Simulation summary

formula & symmetry & case & functional & result \\
\hline
zincblende CdS & F$\bar{4}$3m & Cu interstitial & the study of a defect (r²SCAN, against HSE06's band edges) & E$_{form}$ (mid-gap Fermi level, growth conditions favoring the defect) 0.56 eV; formation energy of the interstitial with the Fermi level at midgap, referenced to the pure element 0.56 eV \\
4H-SiC & - & N replacing Si & the study of a defect (r²SCAN, against HSE06's band edges) & E$_{form}$ (mid-gap Fermi level, growth conditions favoring the defect) 7.17 eV \\
SnO & Pmn2$_{1}$ & In replacing Sn & the study of a defect (r²SCAN+rVV10, against HSE06's band edges, with one trapped carrier's self-interaction removed) & E$_{form}$ (mid-gap Fermi level, growth conditions favoring the defect) 0.92 eV \\
Ta$_{6}$Ca$_{4}$O$_{19}$ & I23 & Ti replacing Ta & the study of a defect (r²SCAN, against HSE06's band edges) & E$_{form}$ (mid-gap Fermi level, growth conditions favoring the defect) 0.31 eV \\
Sn$_{2}$BaS$_{3}$ & P2$_{1}$/m & H interstitial & the study of a defect (r²SCAN+rVV10, against HSE06's band edges) & E$_{form}$ (mid-gap Fermi level, growth conditions favoring the defect) 1.54 eV \\
wurtzite-stannite HgCu$_{2}$GeS$_{4}$ & - & Mg interstitial & the study of a defect (r²SCAN, against HSE06's band edges) & E$_{form}$ (mid-gap Fermi level, growth conditions favoring the defect) 2.34 eV; formation energy of the interstitial with the Fermi level at midgap, referenced to the pure element -0.67 eV \\
Al2GeTe & I-42d & Cr on Al's site & the study of a defect (r²SCAN, against HSE06's band edges) & E$_{form}$ (mid-gap Fermi level, growth conditions favoring the defect) 2.28 eV \\
SiN2 & Pa-3 & Se on N's site & the study of a defect (r²SCAN, against HSE06's band edges) & E$_{form}$ (mid-gap Fermi level, growth conditions favoring the defect) 8.38 eV \\